Ca3Al2TiO8 (space group P21) by r2SCAN → 46 component of the elastic stiffness tensor in Voigt notation -1.9 GPa
Al$_{2}$InAuBa (space group No. 107) by r2SCAN → 11 component of the elastic stiffness tensor in Voigt notation 113 GPa, 12 component of the elastic stiffness tensor in Voigt notation 19.7 GPa, 13 component of the elastic stiffness tensor in Voigt notation 47.3 GPa, 33 component of the elastic stiffness tensor in Voigt notation 85.7 GPa, 44 component of the elastic stiffness tensor in Voigt notation 41.3 GPa, 66 component of the elastic stiffness tensor in Voigt notation 28.3 GPa
Fe$_{3}$MnBi$_{4}$O$_{12}$ (space group No. 1) by r2SCAN+U → 11 component of the elastic stiffness tensor in Voigt notation 177 GPa, 12 component of the elastic stiffness tensor in Voigt notation 77.9 GPa, 13 component of the elastic stiffness tensor in Voigt notation 64.5 GPa, 22 component of the elastic stiffness tensor in Voigt notation 179 GPa, 23 component of the elastic stiffness tensor in Voigt notation 76.6 GPa, 33 component of the elastic stiffness tensor in Voigt notation 226 GPa
C$_{23}$H$_{28}$N$_{2}$O$_{5}$ (space group No. 5) by r2SCAN+rVV10 → 44 component of the elastic stiffness tensor in Voigt notation 7.2 GPa, 55 component of the elastic stiffness tensor in Voigt notation 8.4 GPa, 66 component of the elastic stiffness tensor in Voigt notation 3.1 GPa, 15 component of the elastic stiffness tensor in Voigt notation -7.1 GPa, 25 component of the elastic stiffness tensor in Voigt notation 2.3 GPa, 35 component of the elastic stiffness tensor in Voigt notation 1.0 GPa
SrBiO$_{5}$As (space group No. 2) by r2SCAN → 11 component of the elastic stiffness tensor in Voigt notation 73.5 GPa, 12 component of the elastic stiffness tensor in Voigt notation 21.5 GPa, 13 component of the elastic stiffness tensor in Voigt notation 24.1 GPa, 22 component of the elastic stiffness tensor in Voigt notation 99.7 GPa, 23 component of the elastic stiffness tensor in Voigt notation 18.1 GPa, 33 component of the elastic stiffness tensor in Voigt notation 107 GPa
GaNbSc (space group No. 129) by r2SCAN (remark: elastically unstable) → 11 component of the elastic stiffness tensor in Voigt notation 132 GPa, 12 component of the elastic stiffness tensor in Voigt notation 138 GPa, 13 component of the elastic stiffness tensor in Voigt notation 52.2 GPa, 33 component of the elastic stiffness tensor in Voigt notation 208 GPa, 44 component of the elastic stiffness tensor in Voigt notation 61.5 GPa, 66 component of the elastic stiffness tensor in Voigt notation 97.2 GPa
TiHfSc$_{2}$P$_{4}$ (space group No. 10) by r2SCAN → 44 component of the elastic stiffness tensor in Voigt notation 101 GPa, 55 component of the elastic stiffness tensor in Voigt notation 100 GPa, 66 component of the elastic stiffness tensor in Voigt notation 81.0 GPa, 15 component of the elastic stiffness tensor in Voigt notation -29.5 GPa, 25 component of the elastic stiffness tensor in Voigt notation 29.4 GPa, 35 component of the elastic stiffness tensor in Voigt notation 0.0 GPa
V$_{3}$Sr$_{4}$O$_{10}$ (space group No. 71) by r2SCAN+U → 11 component of the elastic stiffness tensor in Voigt notation 302 GPa, 12 component of the elastic stiffness tensor in Voigt notation 87.2 GPa, 13 component of the elastic stiffness tensor in Voigt notation 94.7 GPa, 22 component of the elastic stiffness tensor in Voigt notation 283 GPa, 23 component of the elastic stiffness tensor in Voigt notation 92.3 GPa, 33 component of the elastic stiffness tensor in Voigt notation 288 GPa
Sc$_{6}$SbAs$_{2}$Se$_{3}$ (space group No. 12) by r2SCAN → 11 component of the elastic stiffness tensor in Voigt notation 172 GPa, 12 component of the elastic stiffness tensor in Voigt notation 34.5 GPa, 13 component of the elastic stiffness tensor in Voigt notation 36.7 GPa, 22 component of the elastic stiffness tensor in Voigt notation 151 GPa, 23 component of the elastic stiffness tensor in Voigt notation 64.3 GPa, 33 component of the elastic stiffness tensor in Voigt notation 146 GPa
C12H10Cl2Cu2N2 (space group P21/c) by r2SCAN+rVV10 → 44 component of the elastic stiffness tensor in Voigt notation 5.2 GPa, 55 component of the elastic stiffness tensor in Voigt notation 4.2 GPa, 66 component of the elastic stiffness tensor in Voigt notation 2.5 GPa, 15 component of the elastic stiffness tensor in Voigt notation 0.3 GPa, 25 component of the elastic stiffness tensor in Voigt notation -2.1 GPa, 35 component of the elastic stiffness tensor in Voigt notation 1.7 GPa
Ba2PdGe (space group R3m) by r2SCAN+rVV10 → 11 component of the elastic stiffness tensor in Voigt notation 48.0 GPa, 12 component of the elastic stiffness tensor in Voigt notation 23.7 GPa, 13 component of the elastic stiffness tensor in Voigt notation 3.8 GPa, 33 component of the elastic stiffness tensor in Voigt notation 22.6 GPa, 44 component of the elastic stiffness tensor in Voigt notation 1.5 GPa, 14 component of the elastic stiffness tensor in Voigt notation 0.8 GPa
LuCuW2O8 (space group P2/c) by r2SCAN → 44 component of the elastic stiffness tensor in Voigt notation 35.0 GPa, 55 component of the elastic stiffness tensor in Voigt notation 48.7 GPa, 66 component of the elastic stiffness tensor in Voigt notation 58.6 GPa, 15 component of the elastic stiffness tensor in Voigt notation -12.0 GPa, 25 component of the elastic stiffness tensor in Voigt notation 21.5 GPa, 35 component of the elastic stiffness tensor in Voigt notation -7.0 GPa
Ru5IrGa6 (space group Immm) by r2SCAN → 44 component of the elastic stiffness tensor in Voigt notation 118 GPa, 55 component of the elastic stiffness tensor in Voigt notation 84.7 GPa, 66 component of the elastic stiffness tensor in Voigt notation 118 GPa
clinopyroxene MgCaGe$_{2}$O$_{6}$ by r2SCAN → 46 component of the elastic stiffness tensor in Voigt notation 16.5 GPa
ZnAs (space group Cm) by r2SCAN → 44 component of the elastic stiffness tensor in Voigt notation 13.1 GPa, 55 component of the elastic stiffness tensor in Voigt notation 33.1 GPa, 66 component of the elastic stiffness tensor in Voigt notation 42.0 GPa, 15 component of the elastic stiffness tensor in Voigt notation 4.0 GPa, 25 component of the elastic stiffness tensor in Voigt notation 12.1 GPa, 35 component of the elastic stiffness tensor in Voigt notation -0.5 GPa
NbWB3 (space group Cmcm) by r2SCAN → 11 component of the elastic stiffness tensor in Voigt notation 514 GPa, 12 component of the elastic stiffness tensor in Voigt notation 225 GPa, 13 component of the elastic stiffness tensor in Voigt notation 201 GPa, 22 component of the elastic stiffness tensor in Voigt notation 600 GPa, 23 component of the elastic stiffness tensor in Voigt notation 166 GPa, 33 component of the elastic stiffness tensor in Voigt notation 616 GPa
double perovskite OsFeCa$_{2}$O$_{6}$ by r2SCAN+U → 46 component of the elastic stiffness tensor in Voigt notation 4.4 GPa
VAg$_{3}$O$_{4}$ (space group No. 15) by r2SCAN → 11 component of the elastic stiffness tensor in Voigt notation 63.2 GPa, 12 component of the elastic stiffness tensor in Voigt notation 58.7 GPa, 13 component of the elastic stiffness tensor in Voigt notation 64.3 GPa, 22 component of the elastic stiffness tensor in Voigt notation 99.8 GPa, 23 component of the elastic stiffness tensor in Voigt notation 85.0 GPa, 33 component of the elastic stiffness tensor in Voigt notation 136 GPa
InAu$_{2}$FeO$_{6}$ (space group No. 15) by r2SCAN+U → 44 component of the elastic stiffness tensor in Voigt notation 35.8 GPa, 55 component of the elastic stiffness tensor in Voigt notation 60.2 GPa, 66 component of the elastic stiffness tensor in Voigt notation 67.2 GPa, 15 component of the elastic stiffness tensor in Voigt notation 63.1 GPa, 25 component of the elastic stiffness tensor in Voigt notation -14.2 GPa, 35 component of the elastic stiffness tensor in Voigt notation 17.6 GPa
In$_{2}$AgCa$_{3}$ (space group No. 65) by r2SCAN → 44 component of the elastic stiffness tensor in Voigt notation 33.2 GPa, 55 component of the elastic stiffness tensor in Voigt notation 37.0 GPa, 66 component of the elastic stiffness tensor in Voigt notation 1.8 GPa
Ni$_{4}$CuSe$_{8}$ (space group No. 216) by r2SCAN → 11 component of the elastic stiffness tensor in Voigt notation 91.4 GPa, 12 component of the elastic stiffness tensor in Voigt notation 50.1 GPa, 44 component of the elastic stiffness tensor in Voigt notation 28.1 GPa
ScPSe2S2 (space group P-1) by r2SCAN+rVV10 → 24 component of the elastic stiffness tensor in Voigt notation -0.6 GPa, 25 component of the elastic stiffness tensor in Voigt notation -0.2 GPa, 26 component of the elastic stiffness tensor in Voigt notation 2.2 GPa, 34 component of the elastic stiffness tensor in Voigt notation 4.6 GPa, 35 component of the elastic stiffness tensor in Voigt notation -0.2 GPa, 36 component of the elastic stiffness tensor in Voigt notation 0.4 GPa
RhFe$_{4}$V (space group No. 65) by r2SCAN → 11 component of the elastic stiffness tensor in Voigt notation 307 GPa, 12 component of the elastic stiffness tensor in Voigt notation 138 GPa, 13 component of the elastic stiffness tensor in Voigt notation 90.3 GPa, 22 component of the elastic stiffness tensor in Voigt notation 234 GPa, 23 component of the elastic stiffness tensor in Voigt notation 130 GPa, 33 component of the elastic stiffness tensor in Voigt notation 303 GPa
CoBa$_{3}$O$_{5}$ (space group No. 140) by r2SCAN+U → 11 component of the elastic stiffness tensor in Voigt notation 112 GPa, 12 component of the elastic stiffness tensor in Voigt notation 48.2 GPa, 13 component of the elastic stiffness tensor in Voigt notation 63.8 GPa, 33 component of the elastic stiffness tensor in Voigt notation 129 GPa, 44 component of the elastic stiffness tensor in Voigt notation 50.2 GPa, 66 component of the elastic stiffness tensor in Voigt notation 37.7 GPa